Formula  Space group  System  Functional  Remark  Result  experimental value
W-Mn-Ni-Al compound WMnNiAl  F-43m  -  HSE06  -  calculated band gap 0.00 eV  -
CaPtH2  R-3m  -  HSE06  -  ΔE_f -0.65 eV/atom  -
As1 Fe5 Si1  P4/mmm  (001) biaxial strain, ε = -1%  PBEsol+SOC  -  density of states within about 0.2 eV of the Fermi energy 1.103 states/eV per atom; maximum site-projected spin moment 2.190 Bohr magnetons; magnitude of the largest atomic orbital magnetic moment 0.055 Bohr magnetons  -
C1 N2 Nb3 Ru1  Immm  -  PBEsol  -  ΔE_f -0.71 eV/atom  -
yttrium nickel gold carbide (Y2NiAuC)  P4/mmm  -  PBEsol  -  V/N 17.8 Å³ per atom  -
In1 Sb3 Se4 Te2  R3m  at the lattice parameters of BiSb3Se4Te2  HSE06  -  calculated minimum vertical band gap 0.937 eV  -
strontium gallium nitride (SrGaN)  P4/nmm  ε_[100] = -3%, uniaxial  r²SCAN  -  V/N 18.4 Å³ per atom  -
Ba1 H1 N1  I4mm  -  PBEsol  without LO-TO splitting  highest Γ-point phonon frequency 3228 cm⁻¹  -
Hg1 Sc2 Se2 Te2  C2  (001) biaxial strain, ε = +1.5%  r²SCAN  without LO-TO splitting  highest Γ-point phonon frequency 276 cm⁻¹  -
Heusler TaCo2Al  -  (001) biaxial strain, ε = -1.5%  r²SCAN+rVV10  -  net spin moment 0.50 μ_B/atom  unstrained TaCo2Al (L2_1, Fm-3m): saturation moment per atom = 0.375 μB
O1 Se2 Zn3  Cmc2_1  -  HSE06  -  m_e* 0.15 mₑ  -
HfTiMoCu  F-43m  -  r²SCAN  -  lattice parameter along the a axis 6.371 Å; density 9.909 g/cm³; mean nearest-neighbor separation 2.759 Å  -
Ir-Ru compound IrRu3  P6_3/mmc  -  revTPSS  doubtful: it includes the strain energy of another functional's geometry  mixing enthalpy (reference states: Ru and Ir, both in space group P63/mmc) -77.07 meV/atom  -
silver aluminum gallium oxide (Ag3AlGa2O6)  C2/m  at the lattice parameters of Na3AlGa2O6  CAM-B3LYP  -  calculated minimum vertical band gap 5.729 eV  -
Pd-Au-Zn compound Pd3AuZn4  P4/mmm  -  WC  -  density of states within about 0.2 eV of the Fermi energy 0.255 states/eV per atom  -
Ir-Pt-Ga compound Ir3PtGa4  P4/mmm  -  r²SCAN+SOC  -  V/N 14.1 Å³ per atom  -